Computed values

compound  space group  functional  result
YMgZn  P63/mmc  r2SCAN meta-GGA  atomic volume 22.3 Å³ per atom
Pd2VTe4  C2/m  r2SCAN meta-GGA  ρ × λ (worst axis) 34.0 ×10⁻¹⁶ Ω m²
SiSCl  P-1  r2SCAN+rVV10  occupation n_3p per Si atom 2.2; occupation n_3p per S atom 4.5; sulfur 3p band centre (filled states only, valence band top at zero) -2.65 eV; occupation n_3p per Cl atom 5.4; chlorine 3p band centre (filled states only, valence band top at zero) -3.21 eV
Cm2Ni2Cu  Immm  r2SCAN meta-GGA  atomic volume 18.0 Å³ per atom
AcSb5O12  R-3m  r2SCAN meta-GGA  B/G 1.50; longitudinal sound velocity vL 5.13 km s⁻¹; transverse sound velocity 3.05 km s⁻¹; average sound velocity 3.37 km s⁻¹; Debye characteristic temperature 411 K; κL,min 1.0 W/(m·K)
WVO4  P-1  r2SCAN+U  elastic constant C24 -14.9 GPa; elastic constant C25 0.1 GPa; elastic constant C26 20.7 GPa; elastic constant C34 -6.0 GPa; elastic constant C35 -0.7 GPa; elastic constant C36 2.4 GPa
RuAsO4  I4_1md  r2SCAN meta-GGA  ρ × λ (worst axis) 240 ×10⁻¹⁶ Ω m²
Al3Hf4Y2N3  C2/c  r2SCAN meta-GGA  net magnetic moment μ 0.04 μB/atom
ZnMg2Si  Amm2  r2SCAN meta-GGA  average Bader charge of Mg 1.55 e; average Bader charge of Zn -1.27 e; average Bader charge of Si -1.83 e
aluminium thiophosphate (AlPS4)  P222  r2SCAN+rVV10  conduction-band effective mass 2.30 m0
Pt3RhBa8  R-3m  r2SCAN+rVV10  barium 5d density of states at the Fermi energy per eV per barium atom 0.45; rhodium 4d density of states at the Fermi energy per eV per rhodium atom 0.084; platinum 5d density of states at the Fermi energy per eV per platinum atom 0.033
Ni9Zr2Mg  P4/mmm  r2SCAN meta-GGA  zirconium 4d density of states at the Fermi energy per eV per zirconium atom 0.18; nickel 3d density of states at the Fermi energy per eV per nickel atom 0.39